- HfZrO4 (Pc), Al on Zr's site next to Sc on Hf's site, polar orthorhombic phase, Hf and Zr in alternate (001) planes, charge -1, spin 1/2, about C1 symmetry, nucleus: Zr with 7 O at 2.01 to 2.41 Å, 2.41 Å from the atom with the most spin: r2SCAN on HSE06 geometries (remark: this charge is never the stable one) quadrupole interaction constant eQV_zz/h for zirconium-91 -33.7 MHz, spin density integrated over the atom's Voronoi cell -0.011 electrons
- monoclinic ZrO2 (P21/c), N on O's site next to Ta on Zr's site, charge +1, spin 1/2, on the O site with 3 Zr at a mean 2.09 Å, about C1 symmetry, nucleus: Zr with 6 O at 2.06 to 2.25 Å and 1 N at 2.18 Å, 2.18 Å from the atom with the most spin: DD-PBE0 on HSE06 geometries (remark: not checked against measurements; this charge is never the stable one) quadrupole interaction constant eQV_zz/h for zirconium-91 -24.8 MHz
- C-type Y2O3, Al–Zr defect pair (Al_Y–Zr_Y), charge 0, spin 1/2, on the Y site with 6 O at a mean 2.28 Å and the Y site with 6 O at a mean 2.28 Å, about C1 symmetry, nucleus: Zr with 6 O at 2.01 to 2.23 Å, part of the defect, 6.01 Å from the atom with the most spin: HSE06 hybrid DFT (remark: not checked against measurements; the sign means little, as η is near 1) quadrupole interaction constant eQV_zz/h for zirconium-91 29.8 MHz, EFG asymmetry parameter η 0.95
- zircon (ZrSiO4), N–N defect pair (N_O–N_O), charge +1, spin 1/2, about C1 symmetry, nucleus: Zr with 6 O at 2.06 to 2.42 Å and 2 N at 2.16 to 2.25 Å, 2.16 Å from the atom with the most spin: PBEsol on HSE06 geometries (remark: a lower, rearranged state exists) quadrupole interaction constant eQV_zz/h for zirconium-91 -34.3 MHz, spin density integrated over the atom's Voronoi cell 0.013 electrons
- α-Al2O3 (R-3c), Zr–Zr defect pair (Zr_Al–Zr_Al), charge +1, spin 1/2, about D3 symmetry, nucleus: Zr with 6 O at 2.02 to 2.16 Å, part of the defect and with the most spin, mean of 2 alike: PBEsol on HSE06 geometries (remark: not checked against measurements) quadrupole interaction constant eQV_zz/h for zirconium-91 -16.3 MHz